First-principles data

Compound & Case & Theory & Remark & Base-10 logarithm of the per-site net rate in s⁻¹ at 150 °C, assuming no competing reactions & Base-10 logarithm of the per-site net rate in s⁻¹ at 250 °C, assuming no competing reactions & Base-10 logarithm of the per-site net rate in s⁻¹ at 350 °C, assuming no competing reactions \\
\hline
amorphous HfO$_2$ surface with an OH density of 6.7 nm⁻² & reaction O-[C4H12NSi]* + HfI4 → O-HfI3* + [C4H12NSi]I at a full inhibitor layer of bis(dimethylamino)dimethylsilane (bound by SiMe2(NMe2)2 + H* → SiC4H12N* + C2H7N; 1.7 per nm²), less one molecule per cell,, 1.19 nm² periodic slab, gas held at 10 Pa & transition-state theory on ωB97M-V//r²SCAN+rVV10 & not checked against measurements; one patch of a glass that a learned potential made; with estimated vibrations & -4.6 & -2.0 & -2.0 \\